Formula & Symmetry & Case & Theory & Remark & Result \\
\hline
Rb$_{2}$CdZn$_{2}$O$_{4}$ (rubidium cadmium zinc oxide) & C2/m & (110) facet, t$_{film}$ = 6.5 Å & HSE06 & - & ionization potential 4.8 eV \\
CoAgAl$_{2}$ intermetallic & I$\bar{4}$m2 & (100) facet, t$_{film}$ = 11.0 Å & r2SCAN+rVV10 & - & work function 4.1 eV \\
Ni$_{3}$Sn$_{4}$ intermetallic & R$\bar{3}$m & neutral nickel vacancy ($\mathrm{V_{Ni}}$) (next to 2 Ni and 6 Sn), calculated in a cell of 28 atoms & r2SCAN & - & mean outward shift of the defect site's first shell of neighbours -0.006 Å; largest shift of a host atom 0.042 Å \\
Sr3Pt & P312 & Ag substituting for Pt, 1 in 6 & AM05 & - & density of states within about 0.4 eV of the Fermi level 0.675 states/eV per atom \\
YTaGe (yttrium tantalum germanide) & I4/mmm & substitutional niobium on the tantalum site ($\mathrm{Nb_{Ta}}$), sublattice concentration 1/10 & HISS & - & density of states within about 0.4 eV of the Fermi level 0.619 states/eV per atom \\
A15 Cr$_{3}$Rh & - & substitutional yttrium on the rhodium site ($\mathrm{Y_{Rh}}$), 12.5% Y substitution & r2SCAN+SOC & - & density of states within about 0.4 eV of the Fermi level 1.254 states/eV per atom \\
In$_{3}$PAs$_{2}$ & P3m1 & neutral arsenic vacancy ($\mathrm{V_{As}}$) (site 1 of 4), calculated in a cell of 48 atoms & SCAN+rVV10 & doubtful: the moment doesn't fit the electron count, so bands are partly filled on this k-mesh & net spin moment of the cell 0.774 μB; largest spin moment on one atom 0.062 μB \\
K2TiBrCl5 & I4mm & - & SOGGA & - & volume 26 Å³/atom \\
H$_{6}$CoN$_{2}$Cl$_{2}$ & Imma & neutral nitrogen antisite on the chlorine site ($\mathrm{N_{Cl}}$), calculated in a cell of 44 atoms & WC & - & net spin moment of the cell 4 μB; largest spin moment on one atom 0.943 μB \\
SrSnS$_{2}$ (strontium tin sulfide) & P2$_{1}$/m & (110) facet, t$_{film}$ = 8.8 Å & HSE06 & - & calculated smallest direct gap 1.431 eV \\
Mg2CuInS4 & I-42m & (100) surface, 14.0 Å film & PBEsol & - & surface energy 1.1 J/m2 \\
cinnabar-type mercury selenide & - & substitutional nickel on the mercury site ($\mathrm{Ni_{Hg}}$), sublattice concentration 1/12 & mBEEF & doubtful: it includes the strain energy of another functional's geometry & substitution energy 1.2 eV \\
Sr$_{2}$PdCu$_{3}$Sn$_{4}$ intermetallic & C222 & substitutional calcium on the strontium site ($\mathrm{Ca_{Sr}}$), sublattice concentration 1/6 & vdW-DF2 & doubtful: it includes the strain energy of another functional's geometry & substitution energy 0.4 eV \\
Zr$_{4}$Pt$_{2}$NiPd intermetallic & Pm & - & SevenNet-l3i5 (machine-learned potential) & - & transverse speed of sound in a polycrystal 1.587 km/s; elastic Debye temperature 201.5 K \\
BaSrPBr & R3m & - & PBEsol & - & electron effective mass 0.46 m_e \\
NbWPd$_{2}$Si$_{2}$ (niobium tungsten palladium silicide) & P2$_{1}$/m & - & PBEsol & - & density of states within about 0.4 eV of the Fermi level 0.492 states/eV per atom; shear modulus (Hill average) 84.58 GPa; Young's modulus (Hill average) 224.5 GPa; Poisson's ratio (Hill average) 0.327; longitudinal speed of sound in a polycrystal 5.624 km/s; transverse speed of sound in a polycrystal 2.852 km/s \\
Ba$_{10}$Bi$_{4}$O$_{3}$ (barium bismuth oxide) & I4/mmm & substitutional indium on the bismuth site ($\mathrm{In_{Bi}}$) (9-fold site), sublattice concentration 1/8 & optB88-vdW & doubtful: it includes the strain energy of another functional's geometry & substitution energy 1.3 eV \\
ordered YSc$_{1.5}$Al$_{0.5}$N$_{3}$ & C2 & neutral yttrium vacancy ($\mathrm{V_{Y}}$) (site 1 of 2), 48-atom supercell, elemental reference states & r2SCAN+D3(BJ) & - & formation energy 9.1 eV \\
HSbS$_{2}$ & P$\bar{1}$ & neutral antimony vacancy ($\mathrm{V_{Sb}}$), calculated in a cell of 32 atoms & LDA & - & net spin moment of the cell 0.963 μB; largest spin moment on one atom 0.190 μB \\
NbCoPb intermetallic & F$\bar{4}$3m & - & LDA & - & electron effective mass 1.27 m_e \\
(100) ordered Mg$_{0.25}$Zn$_{0.75}$O surface & I4/mmm & t$_{film}$ = 6.4 Å & r2SCAN & - & surface energy 0.9 J/m2 \\
Ga$_{2}$Al$_{5}$SiP$_{2}$Sb$_{6}$ & P1 & distant dopant pair & LDA & doubtful: it includes the strain energy of another functional's geometry & interaction energy of the pair (negative for attraction) -0.086 eV \\
ordered Cs$_{0.75}$K$_{0.25}$ScTe$_{2}$ & Imm2 & - & r2SCAN & - & formation energy -1.5 eV/atom \\
AcFBrI & R3m & - & r2SCAN+D3(BJ)+SOC & - & volume 31 Å³/atom \\